Simulation summary

Formula	Case	Theory	Remark	Result
amorphous multicomponent oxide with In, Ga and Zn cations in a mole ratio of 3:2:1	O atom (bonded to 2 In and 1 Ga; 2.47 Å from the defect) at interstitial H (charge -1; as H on metal; nearest metals In at 1.9 Å, In at 2.0 Å, Ga at 2.8 Å, Ga at 3.0 Å and In at 3.5 Å)	DFT (r2SCAN)	such values missed their lab check; a learned potential made the glass; the structure isn't a minimum in HSE06; usually not the lowest form at this charge	quadrupole coupling C_Q of ¹⁷O 5.23 MHz; field-gradient asymmetry η 0.58
bare Pt(111)	reaction HfCl4 → HfCl3* + Cl* at a full inhibitor layer of acetic acid (bound by AcOH → C2H3O2* + ½ H2; 7.2 per nm²), 1.67 nm² cell	optB88-vdW//r²SCAN+rVV10	not checked against measurements; a higher saddle may lie on the way; from a constrained structure, not a true saddle; includes a rearrangement of the surface; the inhibitors move aside, over an unknown barrier; the top may be a constrained point on the way into the layer	transition-state energy (relative to the separated reactants) 0.07 eV; shift of the transition-state energy by the inhibitor (inhibited less uninhibited surface, each at its best site) 1.30 eV